Calculated properties

Calculations on Mn4FeCo3 (Immm) with DFT (r2SCAN) yield a net spin moment of 0.0 Bohr magnetons per atom.